Calculated properties

Pd$_7$Ge (Fm-3m); the RPA on formation and cohesion (on r2SCAN's orbitals); RPA atomization energy per atom 3.82 eV atom⁻¹; E$_f$ (RPA) -0.21 eV atom⁻¹
MgB2C6 (F222); the RPA on formation and cohesion (on r2SCAN's orbitals); RPA atomization energy per atom 6.19 eV atom⁻¹; E$_f$ (RPA) -0.06 eV atom⁻¹
ZnBa$_2$As$_2$ (Ibam); the RPA on formation and cohesion (on r2SCAN's orbitals); RPA atomization energy per atom 3.20 eV atom⁻¹
Zr$_4$Sc$_2$O$_8$Se$_2$S (P-3m1); the RPA on formation and cohesion (on r2SCAN's orbitals); RPA atomization energy per atom 6.62 eV atom⁻¹
Ti$_5$Si$_3$C (P6$_3$/mcm); the RPA on formation and cohesion (on r2SCAN's orbitals); RPA atomization energy per atom 5.63 eV atom⁻¹
CoAl2 (P-62m); the RPA on formation and cohesion (on r2SCAN's orbitals); RPA atomization energy per atom 3.91 eV atom⁻¹
2H-WTe$_2$ (P6$_3$/mmc); the RPA on formation and cohesion (on r2SCAN's orbitals); RPA atomization energy per atom 4.44 eV atom⁻¹; E$_f$ (RPA) -0.15 eV atom⁻¹; vs expt.: WTe2 (Pmn21): formation enthalpy -38 kJ/mol, or -0.131 eV/atom (single crystal, 298.15 K, fluorine combustion calorimetry)
Zr$_2$GaScNaN$_5$ (P3m1); the RPA on formation and cohesion (on r2SCAN's orbitals); RPA atomization energy per atom 5.73 eV atom⁻¹